Calculated properties

## SrMgIn6 (space group Amm2, orthorhombic)
DFT-r2SCAN results
quadrupole coupling size (Mg): 4.64 MHz
highest NQR line (Mg): 1.28 MHz

## SnTa3(PO4)6 (space group R3, rhombohedral)
DFT-r2SCAN results
mean Bader charge (Sn): 2.80 e
mean Bader charge (Ta): 3.05 e
mean Bader charge (P): 3.93 e
mean Bader charge (O): -1.48 e

## Pd8Zn (space group I4/mmm, tetragonal)
DFT-r2SCAN results
remark: metallic, and in good metals electrons carry most of the heat
bulk over shear modulus: 3.66
longitudinal sound speed: 4.63 km/s
transverse sound speed: 2.07 km/s
mean sound speed: 2.34 km/s
Debye temperature: 284 K
minimum lattice thermal conductivity: 0.81 W/(m K)

## titanium(IV) oxide-II
DFT-r2SCAN results
mean Bader basin volume (Ti): 6.9 Å³
mean Bader basin volume (O): 11.9 Å³